formula & system & method & remark & result \\
\hline
gaseous Ta(NtBu)(NH2)3 & name: triamido(tert-butylimido)tantalum & binary-encounter-Bethe (BEB) theory on Hartree-Fock orbitals with an ωB97M-V threshold & not checked against measurements; Hartree-Fock's electronic state may differ from DFT's & total electron-impact ionization cross section at 10 eV 0.537 Å²; total electron-impact ionization cross section at 12 eV 1.57 Å²; total electron-impact ionization cross section at 15 eV 3.94 Å²; total electron-impact ionization cross section at 20 eV 9.36 Å²; total electron-impact ionization cross section at 30 eV 17.2 Å²; total electron-impact ionization cross section at 50 eV 23.8 Å² \\
one Pb atom on free-standing monolayer 1T-ZrS2 with two S vacancies, one in each face and as close as they can be & - & r²SCAN+rVV10 & this method missed its lab check; may not be converged; the empty opening is metastable & energy relative to the free atom (at the transition state for passing through) -1.67 eV; energy relative to bulk Pb (at the transition state for passing through) 1.43 eV; energy relative to an adatom on the pristine sheet (at the transition state for passing through) 0.66 eV \\
atom of aluminum replacing scandium at the coincidence interface joining the (111) face of Al3Sc to the (0001) face of titanium & antisite density one per 0.87 nm², 1:4 coincidence cell, 0° rotation, Ti strained by -1.6% and -1.6% & r2SCAN & not checked against measurements; an idealized interface, with no sites tried inside the Ti & segregation energy from a substitutional site in bulk Al3Sc (negative if bound) (most stable site) -1.60 eV \\
bilayer of GaSe-type In2SSe (Se-In-In-S from the bottom) on InSe in AbbA AbbA stacking & bottom-up stacking notation, uppercase anions, strained into a commensurate 1×1 cell & optB86b-vdW & not checked against measurements & electrostatic potential step (vacuum above minus below) -232.0 mV \\
Al(CH3)* → Al* + CH3* on the Al/Ir-terminated IrAl(110) surface & - & rev-vdW-DF2 & this method puts whole depositions too far uphill & reaction energy (each species adsorbed separately) 0.83 eV \\
gas-phase reaction PdCp(allyl) + H2O → PdCp(OH) + propene & - & transition-state theory on ωB97M-V//PBE0-D3(BJ) & not checked against measurements; the saddle lies below the separated products; unsure, as CCSD(T) disagrees; a ground state's spin is unsure; the products need a change of spin; the barrier from the reactants' complex may be much higher & log10 of the rate per molecule in s⁻¹ under 100 Pa of the co-reactant (200 °C) -9.3; log10 of the rate per molecule in s⁻¹ under 100 Pa of the co-reactant (300 °C) -7.3; log10 of the rate per molecule in s⁻¹ under 100 Pa of the co-reactant (400 °C) -5.8 \\
the reaction CH3OH* → CH3O* + H* on Pt(111) & - & harmonic transition-state theory on r²SCAN+rVV10//rev-vdW-DF2 & the same calculation in rev-vdW-DF2 missed its lab check on barriers & log10 of the forward rate constant in s⁻¹ (200 °C) 5.1; log10 of the forward rate constant in s⁻¹ (300 °C) 6.3; log10 of the forward rate constant in s⁻¹ (400 °C) 7.2; log10 of the backward rate constant in s⁻¹ (300 °C, per site at unit coverages) 8.3; log10 of the reaction probability per collision from the gas (300 °C) -3.6 \\
(2×1)-reconstructed Si(100) surface with each dimer atom capped by one H & Cl atom (in Cl5Si2; bonded to Si; one of 5 alike) of the adsorbed product of the step Si-H* + Si2Cl6 → Si-Si(SiCl3)Cl2* + HCl (SiCl3 = trichlorosilyl), coverage 0.85 × 10¹⁴ cm⁻² & PBEsol ΔSCF on r²SCAN+rVV10 geometries & not checked against measurements; the product may have lower forms & core-level Cl 2p3/2 binding-energy shift (relative to Cl bonded to Si in gaseous Si2Cl6) -1.60 eV \\